At the DFT (r2SCAN) level, Ag3WO3F3 (space group R3, #146) shows an electron effective mass of 0.63 electron masses. At the rVV10 level, ordered As2Te2Se0.5S0.5 (space group P2/m, #10) shows an electron effective mass of 0.08 electron masses.